VW3 (Pm-3n), (321) surface by DFT-r2SCAN -> work function Φ 4.16 eV
LiAg$_2$Zn (No. 225), spin-orbit: if heavy by DFT-r2SCAN -> electrical resistivity due to phonon scattering at 300 K in the direction of highest conductivity (r²SCAN plus any spin-orbit coupling correction) 5.59 μΩ·cm, ρ$_{max}$/ρ$_{min}$ over directions (r2SCAN, SOC-corrected where applicable) 1.00, r2SCAN Ziman electron-phonon resistivity at 77 K, SOC-corrected where applicable 1.09 μΩ·cm, d ln ρ$_e$-ph/dT at T = 300 K (r2SCAN, SOC-corrected where applicable) 0.355 % per K, Drude scattering time τ at 300 K 11.3 fs, intraband plasma energy at the r2SCAN level 8.81 eV